r2SCAN+SOC run on Mo3Al2Cu3 (P-4m2) finished: average volume per atom = 14 A^3/atom
r2SCANh run on ordered Cd0.5Mg0.5S (Pmn2_1), +2.4% uniaxial strain along [001], other dimensions held finished: calculated lowest direct bandgap = 2.990 eV